DFT results

[PBEsol at r2SCAN's lattice] monoclinic Ga2O3, C–Ga complex (C(O)–Ga(i)), +1 charge state, on 3-fold oxygen and 4-fold gallium sites, symmetry slightly lowered from Cs to C1: mean distance from C to 2 Ga neighbours (for the defect's C) = 1.853 Å